First-principles data

crystal, space group, system, functional, energy ħω of the lower of the two I modes transverse to the diffusion path (frozen lattice) [meV], energy ħω of the higher of the two I modes transverse to the diffusion path (frozen lattice) [meV]
cubic hafnium nitride, Fm-3m, "interstitial I diffusion, at rest I takes a site of N and pushes that atom out, at the highest saddle for diffusion in three dimensions, I next to 4 N and 4 Hf, host N/Hf displaced off the lattice sites", r²SCAN, 28, 34